According to LDA, a two-dimensional crystal of tin(IV) sulfide (SnS₂) (double layer, interlayer rotation 180°, S at the Sn top site) has an ionization potential of 6.90 eV.